Computed values

Q: What does r2SCAN give for Rb₂CmF₆ (P6̄2m, no. 189)?
A: The cell volume per atom is 16.4 Å^3/atom.

Q: What does r2SCAN give for Mn4 Sc1 Si2 (P4₂/mnm, no. 136)?
A: The cell volume per atom is 14.6 Å^3/atom.